Calculated properties

rhombohedral Ac₂AsI₂ (R3̄m), gap: HSE06, wavelength: 193, period: 100, width: 30, height: 150 by r2SCAN, with independent particles → 193 nm refractive index (RI) of the film 2.03, k (film, λ = 193 nm) 1.90
monoclinic Sb₃AsO₆ (P2₁), gap: G0W0, wavelength: 193, period: 100, width: 30, height: 150 by r2SCAN+rVV10 with the gap of G0W0 from r2SCAN, with independent particles → 193 nm refractive index (RI) of the film 2.61, k (film, λ = 193 nm) 1.18
monoclinic Ga₂Pd₇O₁₀ (P2/m), gap: HSE06, wavelength: 193, period: 100, width: 30, height: 150 by r2SCAN, with independent particles → 193 nm refractive index (RI) of the film 2.10, k (film, λ = 193 nm) 1.40
triclinic Ba₄LiGe₂ON₅ (P1̄) by r2SCAN with the gap of HSE06, with independent particles → 193 nm refractive index (RI) of the film 2.19